compound & symmetry & method & calculated energy gap [eV] \\
\hline
TlAu2Sb & P4/mmm & HSE03 & 0.00 \\